C at an interstitial site in monoclinic ZrO$_{2}$ (No. 14) (total magnetic moment 1 μB for q = -3 and 0 μB for q = -4, metastable configuration at q = -4) was studied in HISS (remark: one charge is never the lowest (negative U); the same atoms are lower as another defect; such values missed their lab check), where its ΔE$_{rel}$ at q = -3, initial geometry q = -4 equals 1.60 eV, its Huang–Rhys factor for lattice relaxation after the charge-state change -4 → -3, evaluated in charge state -3 equals 61, its effective phonon energy at charge -3, -3/-4 configuration coordinate equals 23 meV, its ΔE$_{rel}$ at q = -4, initial geometry q = -3 equals 1.27 eV, its Huang–Rhys factor for lattice relaxation after the charge-state change -3 → -4, evaluated in charge state -4 equals 51 and its effective phonon energy at charge -4, -3/-4 configuration coordinate equals 21 meV.
Within DD-r²SCAN, C on N's site next to a vacancy of Al in wurtzite AlN (P63mc) (net spin 1 μB at charge +3 and 0 μB at charge +2) (remark: it has rearranged away from the named sites; the same atoms are lower as another defect; an unsure charge correction; such values missed their lab check) is found to have a ΔE$_{rel}$ at q = +3, initial geometry q = +2 of 0.98 eV, a Huang–Rhys factor for lattice relaxation after the charge-state change +2 → +3, evaluated in charge state +3 of 21, an effective phonon energy at charge +3, +3/+2 configuration coordinate of 40 meV, a ΔE$_{rel}$ at q = +2, initial geometry q = +3 of 1.25 eV, a Huang–Rhys factor for lattice relaxation after the charge-state change +3 → +2, evaluated in charge state +2 of 24 and an effective phonon energy at charge +2, +3/+2 configuration coordinate of 48 meV.
A Ge-site vacancy in quartz-type GeO$_{2}$ (spin magnetic moments of 1 and 0 μB in charge states -3 and -4, respectively) was studied in DD-r²SCAN (remark: one charge is never the lowest (negative U); an unsure charge correction; such values missed their lab check), where its ΔE$_{rel}$ at q = -3, initial geometry q = -4 equals 2.77 eV and its ΔE$_{rel}$ at q = -4, initial geometry q = -3 equals 1.53 eV.
A complex of a Ca-on-Ga substitution and an O-site vacancy in beta-Ga$_{2}$O$_{3}$ (No. 12) (mean bond lengths 1.91 Å to the 3 Ga neighbours of the O site and 2.00 Å to the 6 O neighbours of the Ga site, net magnetization 0 μB at charge +1 and 1 μB at charge 0) was studied in HISS (remark: one charge is never the lowest (negative U); such values missed their lab check), where its ΔE$_{rel}$ at q = +1, initial geometry q = 0 equals 2.14 eV.
W on Hf's site next to a vacancy of Hf in monoclinic HfO2 (P21/c) (net spin 1 μB at charge -1 and 0 μB at charge -2) was studied in HISS (remark: one charge is never the lowest (negative U); such values missed their lab check), where its ΔE$_{rel}$ at q = -1, initial geometry q = -2 equals 1.66 eV, its Huang–Rhys factor for lattice relaxation after the charge-state change -2 → -1, evaluated in charge state -1 equals 48, its effective phonon energy at charge -1, -1/-2 configuration coordinate equals 31 meV, its ΔE$_{rel}$ at q = -2, initial geometry q = -1 equals 1.70 eV, its Huang–Rhys factor for lattice relaxation after the charge-state change -1 → -2, evaluated in charge state -2 equals 43 and its effective phonon energy at charge -2, -1/-2 configuration coordinate equals 35 meV.
Within DFT-HSE06, Ta on Hf's site in HfZrO4 (Pc) (net spin 2 μB at charge -1 and 1 μB at charge -2) (remark: one charge is never the lowest (negative U); such values missed their lab check) is found to have a ΔE$_{rel}$ at q = -1, initial geometry q = -2 of 1.59 eV, a Huang–Rhys factor for lattice relaxation after the charge-state change -2 → -1, evaluated in charge state -1 of 64, an effective phonon energy at charge -1, -1/-2 configuration coordinate of 22 meV and an effective phonon energy at charge -2, -1/-2 configuration coordinate of 22 meV.
Within DFT-HSE06, a Te-on-O substitution in c-In$_{2}$O$_{3}$ (spin magnetic moments of 0 and 1 μB in charge states +2 and +1, respectively) (remark: one charge is never the lowest (negative U); from an extrapolated curve; such values missed their lab check) is found to have a ΔE$_{rel}$ at q = +1, initial geometry q = +2 of 1.04 eV and a Huang–Rhys factor for lattice relaxation after the charge-state change +2 → +1, evaluated in charge state +1 of 40.
Within DFT-r2SCAN, a complex of an In-on-Ga substitution and a Zn-on-Ga substitution in GaN (spin magnetic moments of 1 and 0 μB in charge states 0 and -1, respectively) (remark: such values missed their lab check) is found to have a ΔE$_{rel}$ at q = 0, initial geometry q = -1 of 0.18 eV, a Huang–Rhys factor for lattice relaxation after the charge-state change -1 → 0, evaluated in charge state 0 of 2.6, an effective phonon energy at charge 0, 0/-1 configuration coordinate of 31 meV, a ΔE$_{rel}$ at q = -1, initial geometry q = 0 of 0.19 eV, a Huang–Rhys factor for lattice relaxation after the charge-state change 0 → -1, evaluated in charge state -1 of 2.9 and an effective phonon energy at charge -1, 0/-1 configuration coordinate of 38 meV.
Within HISS, interstitial C in zinc-blende SiC (spin magnetic moments of 1 and 2 μB in charge states +1 and 0, respectively) (remark: a lower electronic state was found; the spin is unsure; such values missed their lab check) is found to have a ΔE$_{rel}$ at q = +1, initial geometry q = 0 of 0.60 eV, a Huang–Rhys factor for lattice relaxation after the charge-state change 0 → +1, evaluated in charge state +1 of 8.5, an effective phonon energy at charge +1, +1/0 configuration coordinate of 67 meV, a ΔE$_{rel}$ at q = 0, initial geometry q = +1 of 0.62 eV, a Huang–Rhys factor for lattice relaxation after the charge-state change +1 → 0, evaluated in charge state 0 of 8.6 and an effective phonon energy at charge 0, +1/0 configuration coordinate of 67 meV.
A complex of a B substitutional and a N substitutional in Ge (spin magnetic moments of 0 and 1 μB in charge states 0 and -1, respectively) was studied in DFT-r2SCAN (remark: the pair isn't bound at some charges; such values missed their lab check), where its ΔE$_{rel}$ at q = 0, initial geometry q = -1 equals 0.05 eV, its Huang–Rhys factor for lattice relaxation after the charge-state change -1 → 0, evaluated in charge state 0 equals 2.6, its effective phonon energy at charge 0, 0/-1 configuration coordinate equals 21 meV, its ΔE$_{rel}$ at q = -1, initial geometry q = 0 equals 0.04 eV, its Huang–Rhys factor for lattice relaxation after the charge-state change 0 → -1, evaluated in charge state -1 equals 2.2 and its effective phonon energy at charge -1, 0/-1 configuration coordinate equals 18 meV.
Interstitial O in MgO (spin magnetic moments of 0 and 1 μB in charge states 0 and -1, respectively) was studied in DFT-r2SCAN (remark: one charge is never the lowest (negative U); from an extrapolated curve; such values missed their lab check), where its ΔE$_{rel}$ at q = -1, initial geometry q = 0 equals 3.25 eV and its Huang–Rhys factor for lattice relaxation after the charge-state change 0 → -1, evaluated in charge state -1 equals 43.
Within HISS, an Ir-on-Si substitution in zinc-blende SiGe (ordered compound, not a random alloy, M$_{tot}$(q = +1) = 0 μB, M$_{tot}$(q = 0) = 1 μB) (remark: such values missed their lab check) is found to have a ΔE$_{rel}$ at q = +1, initial geometry q = 0 of 0.14 eV, a Huang–Rhys factor for lattice relaxation after the charge-state change 0 → +1, evaluated in charge state +1 of 9.8, an effective phonon energy at charge +1, +1/0 configuration coordinate of 14 meV, a ΔE$_{rel}$ at q = 0, initial geometry q = +1 of 0.14 eV, a Huang–Rhys factor for lattice relaxation after the charge-state change +1 → 0, evaluated in charge state 0 of 9.9 and an effective phonon energy at charge 0, +1/0 configuration coordinate of 14 meV.
A Tc-on-Si substitution in beta-Si$_{3}$N$_{4}$ (spin magnetic moments of 2 and 1 μB in charge states -5 and -6, respectively) was studied in DD-r²SCAN (remark: an unsure charge correction; such values missed their lab check), where its ΔE$_{rel}$ at q = -5, initial geometry q = -6 equals 0.79 eV, its Huang–Rhys factor for lattice relaxation after the charge-state change -6 → -5, evaluated in charge state -5 equals 13, its effective phonon energy at charge -5, -5/-6 configuration coordinate equals 53 meV, its ΔE$_{rel}$ at q = -6, initial geometry q = -5 equals 0.81 eV, its Huang–Rhys factor for lattice relaxation after the charge-state change -5 → -6, evaluated in charge state -6 equals 13 and its effective phonon energy at charge -6, -5/-6 configuration coordinate equals 54 meV.
A Ti-on-Ga substitution in CuAu-type GaInAs$_{2}$ (spin magnetic moments of 0 and 1 μB in charge states +1 and 0, respectively) was studied in HISS (remark: a lower electronic state was found; one charge would lose its carrier to a band; such values missed their lab check), where its ΔE$_{rel}$ at q = +1, initial geometry q = 0 equals 0.19 eV, its Huang–Rhys factor for lattice relaxation after the charge-state change 0 → +1, evaluated in charge state +1 equals 8.7, its effective phonon energy at charge +1, +1/0 configuration coordinate equals 21 meV, its ΔE$_{rel}$ at q = 0, initial geometry q = +1 equals 0.20 eV, its Huang–Rhys factor for lattice relaxation after the charge-state change +1 → 0, evaluated in charge state 0 equals 9.0 and its effective phonon energy at charge 0, +1/0 configuration coordinate equals 21 meV.
Al on Si's site next to a vacancy of O in alpha-quartz SiO2 (P3221) (net spin 0 μB at charge +1 and 1 μB at charge 0, in a metastable form at charge 0) was studied in DFT-r2SCAN (remark: one charge is never the lowest (negative U); such values missed their lab check), where its ΔE$_{rel}$ at q = +1, initial geometry q = 0 equals 1.73 eV.
A complex of a B substitutional and H at an interstitial site in C (No. 227) (spin magnetic moments of 1 and 0 μB in charge states -1 and -2, respectively) was studied in DD-r²SCAN (remark: the pair isn't bound at some charges; such values missed their lab check), where its ΔE$_{rel}$ at q = -1, initial geometry q = -2 equals 0.15 eV, its Huang–Rhys factor for lattice relaxation after the charge-state change -2 → -1, evaluated in charge state -1 equals 1.3, its effective phonon energy at charge -1, -1/-2 configuration coordinate equals 120 meV, its ΔE$_{rel}$ at q = -2, initial geometry q = -1 equals 0.17 eV, its Huang–Rhys factor for lattice relaxation after the charge-state change -1 → -2, evaluated in charge state -2 equals 1.5 and its effective phonon energy at charge -2, -1/-2 configuration coordinate equals 114 meV.